Calculated properties

At the PBEsol level, a (100) slab of CoCuGe2 in Pmn2_1 (8.7 Å film) shows a mean distance to the nearest neighbour of 2.323 Å, a distance between the film's outermost nuclei of 6.970 Å and a shortest distance between two atoms of 2.269 Å.

At the r²SCAN level, a (010) slab of BaNCSCl in P2_1/m (6.9 Å film) (remark: doubtful: it includes the strain energy of another functional's geometry) shows a surface energy of 0.34 J/m².

At the rSCAN level, Ge2Si3C3Sn2 in P3m1 shows a density of states within about 0.4 eV of the Fermi level of 0.079 states/eV per atom.

At the PBEsol level, half-Heusler ZrCoBi shows a volume of 19.3 Å³ per atom.